Simulation summary

| Formula | Space group | lab value | Functional | Result |
|---|---|---|---|---|
| CoNiCd2 | P4/mmm, No. 123 | - | r2SCAN | calculated density 9.798 g/cm^3; average nearest-neighbor distance 2.662 angstrom; lattice parameter a 4.310 angstrom; unit-cell edge length c 3.124 angstrom; average distance from the Cd site to its 8 nearest neighbors 2.662 angstrom |
| Ta3Ni | Pm-3n, No. 223 | - | r2SCAN | calculated density 15.38 g/cm^3; average nearest-neighbor distance 2.607 angstrom; lattice parameter a 5.065 angstrom; average distance from the Ta site to its 14 nearest neighbors 2.943 angstrom |
| Cd6BeS7 | R3m, No. 160 | - | PBEsol | calculated density 4.645 g/cm^3; average nearest-neighbor distance 2.427 angstrom; lattice parameter a 4.016 angstrom; unit-cell edge length c 69.73 angstrom; average distance from the Be site to its 4 nearest neighbors 2.299 angstrom |
| HfAu3S4 | P-43m, No. 215 | - | r2SCAN | calculated density 7.029 g/cm^3; average nearest-neighbor distance 2.463 angstrom; lattice parameter a 5.963 angstrom; average distance from the Au site to its 4 nearest neighbors 2.533 angstrom |
| K2CdSnBi2 | P3m1, No. 156 | - | PBEsol | calculated density 5.104 g/cm^3; average nearest-neighbor distance 3.150 angstrom; lattice parameter a 4.774 angstrom; unit-cell edge length c 11.99 angstrom; average distance from the Cd site to its 3 nearest neighbors 2.795 angstrom |
| Ba2GaTaO6 | Fm-3m, No. 225 | - | r2SCAN | calculated density 7.876 g/cm^3; average nearest-neighbor distance 2.173 angstrom; lattice parameter a 8.062 angstrom; average distance from the Ta site to its 6 nearest neighbors 2.000 angstrom |
| AlGa3N4 | Pmm2, No. 25 | - | r2SCAN | calculated density 5.449 g/cm^3; average nearest-neighbor distance 1.916 angstrom; lattice parameter a 3.158 angstrom; cell parameter along the b axis 6.317 angstrom; unit-cell edge length c 4.463 angstrom; average distance from the Al site to its 4 nearest neighbors 1.894 angstrom |
| Cu2CdTiS2Se2 | Fmm2 | - | HSE06 | calculated density 4.814 g/cm^3; average nearest-neighbor distance 2.356 angstrom; lattice parameter a 8.011 angstrom; cell parameter along the b axis 8.003 angstrom; unit-cell edge length c 10.96 angstrom; average distance from the Cd site to its 4 nearest neighbors 2.599 angstrom |
| PbGeSi6 | Cm | - | r2SCAN | calculated density 4.140 g/cm^3; average nearest-neighbor distance 2.394 angstrom; lattice parameter a 13.24 angstrom; cell parameter along the b axis 3.981 angstrom; unit-cell edge length c 6.927 angstrom; interaxial angle β in the conventional cell 99.84 deg |
| BaAgGaSn2 | I-4m2, No. 119 | - | PBEsol | calculated density 6.968 g/cm^3; average nearest-neighbor distance 2.971 angstrom; lattice parameter a 4.846 angstrom; unit-cell edge length c 11.21 angstrom; average distance from the Ag site to its 4 nearest neighbors 2.787 angstrom |
| Mo2Ru | I4/mmm, No. 139 | - | r2SCAN | calculated density 10.71 g/cm^3; average nearest-neighbor distance 2.668 angstrom; lattice parameter a 3.134 angstrom; unit-cell edge length c 9.257 angstrom; average distance from the Mo site to its 14 nearest neighbors 2.874 angstrom |
| Zr2PdCu | P4/mmm, No. 123 | - | r2SCAN | calculated density 8.176 g/cm^3; average nearest-neighbor distance 2.841 angstrom; lattice parameter a 3.333 angstrom; unit-cell edge length c 6.442 angstrom; average distance from the Zr site to its 8 nearest neighbors 2.855 angstrom |
| Al3GaN3P | Cm, No. 8 | - | r2SCAN | calculated density 3.630 g/cm^3; average nearest-neighbor distance 1.967 angstrom; lattice parameter a 12.14 angstrom; cell parameter along the b axis 3.308 angstrom; unit-cell edge length c 5.710 angstrom; interaxial angle β in the conventional cell 116.8 deg |
| Hf2ZrPbSe8 | P3m1, No. 156 | - | r2SCAN+D3(BJ) | calculated density 6.848 g/cm^3; average nearest-neighbor distance 2.707 angstrom; lattice parameter a 3.806 angstrom; unit-cell edge length c 24.88 angstrom; average distance from the Pb site to its 6 nearest neighbors 2.777 angstrom |
| InGaB2P4 | Amm2, No. 38 | - | r2SCAN | calculated density 4.073 g/cm^3; average nearest-neighbor distance 2.139 angstrom; lattice parameter a 3.539 angstrom; cell parameter along the b axis 7.101 angstrom; unit-cell edge length c 10.71 angstrom; d_avg (P site to first-shell neighbours) 2.203 angstrom |
| LiVS3 | Cm, No. 8 | - | r2SCAN | calculated density 2.271 g/cm^3; average nearest-neighbor distance 2.180 angstrom; lattice parameter a 12.32 angstrom; cell parameter along the b axis 3.720 angstrom; unit-cell edge length c 5.483 angstrom; interaxial angle β in the conventional cell 116.3 deg |
| CaIn3Zn | I4mm | - | r2SCAN | calculated density 6.032 g/cm^3; average nearest-neighbor distance 2.815 angstrom; lattice parameter a 4.522 angstrom; unit-cell edge length c 12.12 angstrom; d_avg (In site to first-shell neighbours) 3.001 angstrom |
| TaCo3 | Fmmm | TaCo3 (α, Cu3Au type, Pm-3m): density 12.25 g/cm³ (X-ray density, metastable phase, X-ray diffraction) | r2SCAN | calculated density 12.27 g/cm^3; average nearest-neighbor distance 2.550 angstrom; mean separation ⟨d⟩ between cobalt and its 12 closest neighbors 2.578 angstrom |
| C2GeSi5 | P3m1, No. 156 | - | r2SCAN | calculated density 3.286 g/cm^3; average nearest-neighbor distance 2.056 angstrom; lattice parameter a 3.437 angstrom; unit-cell edge length c 11.71 angstrom; average distance from the C site to its 4 nearest neighbors 2.023 angstrom |
| SrLaPt2Ge6 | Amm2, No. 38 | - | PBEsol | calculated density 8.726 g/cm^3; average nearest-neighbor distance 2.630 angstrom; lattice parameter a 6.342 angstrom; cell parameter along the b axis 6.334 angstrom; unit-cell edge length c 9.973 angstrom; average distance from the La site to its 17 nearest neighbors 3.384 angstrom |
| In2Al5N4As3 | Cm, No. 8 | - | r2SCAN | calculated density 4.767 g/cm^3; average nearest-neighbor distance 2.061 angstrom; lattice parameter a 15.39 angstrom; cell parameter along the b axis 3.546 angstrom; unit-cell edge length c 8.809 angstrom; interaxial angle β in the conventional cell 110.8 deg |
| BeCdGe2Sb4 | I-4, No. 82 | - | r2SCAN | calculated density 5.513 g/cm^3; average nearest-neighbor distance 2.566 angstrom; lattice parameter a 6.107 angstrom; unit-cell edge length c 12.17 angstrom; average distance from the Sb site to its 4 nearest neighbors 2.645 angstrom |
| Li2NbPO6 | R-3, No. 148 | - | HSE06 | calculated density 4.422 g/cm^3; average nearest-neighbor distance 1.786 angstrom; lattice parameter a 4.936 angstrom; unit-cell edge length c 12.48 angstrom; average distance from the P site to its 6 nearest neighbors 1.699 angstrom |
| Hg2GeSiSb4 | I-4, No. 82 | - | r2SCAN | calculated density 6.639 g/cm^3; average nearest-neighbor distance 2.663 angstrom; lattice parameter a 6.352 angstrom; unit-cell edge length c 12.26 angstrom; average distance from the Sb site to its 4 nearest neighbors 2.722 angstrom |